| formula | system | functional | remark | reaction barrier with respect to the adsorbed initial state [eV] | transition state energy ETS referenced to the non-interacting reactants [eV] | back-reaction barrier from the surface-bound products [eV] | effective activation barrier E_eff (maximum height of any state above any preceding state, desorption included) [eV] |
|---|---|---|---|---|---|---|---|
| (101) surface of α-cristobalite SiO2 with 4.9 Q³ silanols per nm² | reaction O-H* + Si(OMe)4 + MeNH2 → O-Si(OMe)3* + MeOH + MeNH2 (first ligand exchange), cell area 1.63 nm² | HSE06-D3(BJ)//r2SCAN+rVV10 with a ωB97M-V cluster correction | r2SCAN+rVV10 missed its lab check on barriers | 0.47 | -1.39 | 0.83 | 1.42 |